Calculated properties

GGA-PBEsol run on CaSiF6 (No. 225), neutral calcium vacancy (V_Ca), relative to the pure elements, supercell of 32 atoms finished: formation enthalpy = 14.21 eV
DFT-LDA run on Co2GaGe (No. 225) finished: mean density of states in a window of roughly ±0.2 eV centred on E_F = 0.425 states/eV per atom, mean Fermi velocity ⟨v_F⟩ = 4.422 10⁵ m/s, spin polarization P close to the Fermi level = 22.40 %, largest on-site spin moment = 0.599 Bohr magnetons